AMSET without the carriers' screening of phonons (r²SCAN's bands fitted to HSE06's, with spin-orbit coupling) predicts that α-GeSe (Pnma, no. 62) has an AMSET thermopower at 900 K for 10¹⁹ cm⁻³ hole doping of 481 uV/K, a 1/τ_POP (holes, pure crystal, 900 K) of 174.6 per ps and a relative contribution of polar optical phonons to hole scattering in the pure crystal at 900 K of 82 %.
AMSET without the carriers' screening of phonons (r²SCAN's bands fitted to HSE06's, with spin-orbit coupling) predicts that tetragonal Ga2GeTe (I-42d, no. 122) has an AMSET thermopower at 900 K for 10¹⁹ cm⁻³ hole doping of 402 uV/K, a 1/τ_POP (holes, pure crystal, 900 K) of 44.7 per ps and a relative contribution of polar optical phonons to hole scattering in the pure crystal at 900 K of 82 %.
AMSET without the carriers' screening of phonons (r²SCAN's bands fitted to HSE06's, with spin-orbit coupling) predicts that cubic ZnIn2S4 (Fd-3m) (temperature: 900, bands: hse06, carriers: holes, doping: 19) has an AMSET thermopower at 900 K for 10¹⁹ cm⁻³ hole doping of 653 uV/K, an AMSET power factor S²σ at optimal hole doping at 900 K of 13.1 μW/(cm K²), a peak thermoelectric power factor (PF) for holes along the most favorable axis calculated with AMSET at 900 K of 13.1 μW/(cm K²), a thermoelectric power factor (PF) anisotropy ratio, best/worst axis, with hole doping optimized for the best axis (AMSET, T = 900 K) of 1.0 and a ZT_max (p-type, T = 900 K, κ_ph assumed) of 0.93.
AMSET without the carriers' screening of phonons (r²SCAN's bands fitted to HSE06's, without spin-orbit coupling) gives chalcopyrite BeSnAs2 (I-42d) (temperature: 900, bands: hse06, carriers: holes, doping: 19) an AMSET thermopower at 900 K for 10¹⁹ cm⁻³ hole doping of 440 uV/K, an AMSET power factor S²σ at optimal hole doping at 900 K of 72.1 μW/(cm K²), a peak thermoelectric power factor (PF) for holes along the most favorable axis calculated with AMSET at 900 K of 73.3 μW/(cm K²), a thermoelectric power factor (PF) anisotropy ratio, best/worst axis, with hole doping optimized for the best axis (AMSET, T = 900 K) of 1.0 and a ZT_max (p-type, T = 900 K, κ_ph assumed) of 2.16.
AMSET without the carriers' screening of phonons (r²SCAN's bands fitted to HSE06's, with spin-orbit coupling) gives trigonal Mg2ZnAs2 (P3m1, no. 156) (temperature: 900, bands: hse06, carriers: holes, doping: 19) an AMSET thermopower at 900 K for 10¹⁹ cm⁻³ hole doping of 422 uV/K, an AMSET power factor S²σ at optimal hole doping at 900 K of 15.9 μW/(cm K²), a peak thermoelectric power factor (PF) for holes along the most favorable axis calculated with AMSET at 900 K of 17.4 μW/(cm K²), a thermoelectric power factor (PF) anisotropy ratio, best/worst axis, with hole doping optimized for the best axis (AMSET, T = 900 K) of 1.3 and a ZT_max (p-type, T = 900 K, κ_ph assumed) of 0.60.
AMSET without the carriers' screening of phonons (r²SCAN's bands fitted to HSE06's, with spin-orbit coupling) predicts that orthorhombic SiSe (Pnma, no. 62) has an AMSET thermopower at 900 K for 10¹⁹ cm⁻³ hole doping of -1 uV/K, a 1/τ_POP (holes, pure crystal, 900 K) of 101.8 per ps, a relative contribution of polar optical phonons to hole scattering in the pure crystal at 900 K of 57 % and an AMSET electrical conductivity at 900 K for a hole concentration of 10¹⁹ cm⁻³ of 57 S/cm.